First-principles data

compound  space group  method  direction-averaged hole mass mh (harmonic mean) [m_e]
monoclinic Bi2As4SeTe8  Cm, #8  LDA  0.182